DFT-PBEsol gives Cu3Ir (Pm-3m) a compression modulus of 217 GPa.